compound  symmetry  functional  main component Vzz of the EFG tensor at O [×10²¹ V/m²]  EFG asymmetry (O)  magnitude of the O quadrupole coupling constant [MHz]  highest nuclear quadrupole resonance frequency of oxygen [MHz]  main component Vzz of the EFG tensor at N [×10²¹ V/m²]  EFG asymmetry (N)
C₃₂H₂₄N₂O₂  P1̄, No. 2  r2SCAN+rVV10  17.3  0.59  10.7  3.03  -9.86  0.26